crystal  symmetry  system  functional  electron effective mass [mₑ]
Hf3N2O3  Cmcm  -1.5% uniaxial strain along [100]  r²SCAN  0.94